With PET-OMat-S (machine-learned potential), we obtain for triclinic ordered Ba₀.₅Sr₀.₅Sb₂ (P1̄) (m/n superlattice, m = 2, n = 2) a cell volume per atom of 34.5 Å3/atom. Calculations on monoclinic Ti₆SnGeN₂ (C2/m) (m/n superlattice, m = 2, n = 2) with SevenNet-0 (machine-learned potential) yield a cell volume per atom of 14.5 Å3/atom. Calculations on tetragonal indium mononitride (P4₂/mnm) with B1WC yield a computed bandgap energy of 0.77 eV. In the lab, InN (P63mc) shows a band gap of 0.7 eV (approximate). Calculations on tetragonal MgAgHf₂Zr₂Pd₂ (P4mm) (m/n superlattice, m = 2, n = 2) with r²SCAN yield a mass density of 9.443 g cm⁻³, an average distance from each atom to its closest neighbor of 2.853 angstrom, a lattice constant a of 3.327 angstrom, a lattice parameter c of 28.10 angstrom, an average distance d_avg from Mg to the 13 nearest atoms of 3.111 angstrom and an average distance d_avg from Ag to the 13 nearest atoms of 3.039 angstrom. Calculations on AlB2-type NbB2 (P6/mmm) with r²SCAN yield a mass density of 6.867 g cm⁻³, an average distance from each atom to its closest neighbor of 2.008 angstrom, a lattice constant a of 3.103 angstrom, a lattice parameter c of 3.322 angstrom and an average distance d_avg from Nb to the 12 nearest atoms of 2.443 angstrom. Experiment gives it a density of 7 g/cm³ (ε, hexagonal, theoretical density from lattice) and a = 3.086, c = 3.306 Å (AlB2 type, X-ray diffraction). Calculations on TaAgCu2 (I4/mmm) with EAM (force field) yield a cell volume per atom of 14.6 Å3/atom. Calculations on cubic TaNi₄Zn (F4̄3m) with GGA-PBEsol yield a mass density of 11.20 g cm⁻³, an average distance from each atom to its closest neighbor of 2.459 angstrom, a lattice constant a of 6.584 angstrom and an average distance d_avg from Ni to the 6 nearest atoms of 2.328 angstrom. Calculations on rhombohedral RuPtCoNi₂Al₃ (R3m) (m/n superlattice, m = 1, n = 1) with MACE-MPA-0 (machine-learned potential) yield a C44 of 40.33 GPa, a highest Gamma-point phonon wavenumber of the calculated cell of 309.4 cm⁻¹, a Voigt-Reuss-Hill Poisson ratio ν_VRH of 0.393, a longitudinal sound velocity v_l (polycrystalline) of 5.197 km/s, a transverse wave speed c_T in a polycrystalline solid of 2.183 km/s and an elastic Debye temperature θ_D of 313.6 K. Calculations on monoclinic MnRuAs₂P₂ (P2) (m/n superlattice, m = 2, n = 2) with r²SCAN yield a cell volume per atom of 15.8 Å3/atom. Calculations on tetragonal FeCo₃Al₂ (P4/mmm) with DFT-LDA (remark: doubtful: it includes the strain energy of another functional's geometry) yield a ΔE_f of -0.44 eV per atom. With r²SCAN, we obtain for orthorhombic LaYRh₂In₄ (Amm2) (m/n superlattice, m = 1, n = 1) a density of electronic states g(E) within roughly 0.4 eV on either side of the Fermi level of 0.476 states/eV per atom. With SCAN+rVV10, we obtain for CsCl-type VRu (remark: doubtful: it includes the strain energy of another functional's geometry) a ΔE_f of -0.34 eV per atom. Calculations on La2AuZnSiGe (P-6m2) (1 + 1 superlattice) with GGA-PBEsol yield a computed bandgap energy of 0.00 eV. Calculations on Rb2Al2BiAsH2 (Pc) (2 + 2 superlattice) with HSE yield a ΔE_f of -0.42 eV per atom. With r²SCAN+rVV10, we obtain for rhombohedral Ni₅CuSb₂ (R3̄m) a cell volume per atom of 12.7 Å3/atom. Calculations on Cs2LaScCd2S6 (Amm2) (2 + 2 superlattice) with HSE yield a threshold energy for strong absorption (10 per micrometer) of 3.833 eV, a R(589 nm) of 14.97 %, a real part of the complex refractive index at 589 nm of 2.262, an imaginary part of the refractive index at 589 nm of 0.000, a real part of the complex refractive index at 193 nm of 2.103 and an imaginary part of the refractive index at 193 nm of 1.244. With SOGGA11-X, we obtain for tetragonal CuHg₂BS₄ (I4̄) a computed bandgap energy of 3.10 eV. Calculations on rhombohedral Ni₅CuIn₂ (R3̄m) with HSE yield a ΔE_f of -0.04 eV per atom. With r²SCAN-L, we obtain for Ni2GaSnAl (P2/m) (1 + 1 superlattice) (remark: doubtful: it includes the strain energy of another functional's geometry) a ΔE_f of -0.34 eV per atom. With HSE, we obtain for trigonal CoNiIr₄Si₄ (P3̄m1) (m/n superlattice, m = 2, n = 2) a ΔE_f of -0.66 eV per atom. With DFT-LDA, we obtain for CaCoAuSiGe (Imm2) (1 + 1 superlattice) a density of electronic states g(E) within roughly 0.4 eV on either side of the Fermi level of 0.674 states/eV per atom, a spin polarization P close to the Fermi level of -15.19 % and a maximum site-projected spin moment of 0.730 Bohr magnetons. Calculations on tetragonal LiPdAu (P4̄m2) (m/n superlattice, m = 2, n = 2) with MS0 yield a ΔE_f of -0.35 eV per atom. With mTASK, we obtain for orthorhombic CsAuSe (Cmcm) a directional harmonic mean hole mass ⟨1/m_h*⟩⁻¹ of 1.098 m0. Calculations on tetragonal Hf₄MnFe₃ (P4/mmm) with GGA-PBEsol yield a cell volume per atom of 14.9 Å3/atom.